BaCuO2 (space group P4/mmm) by HSE06 hybrid DFT => largest absolute integrated magnetization in any Cu atomic sphere 0.63 Bohr magnetons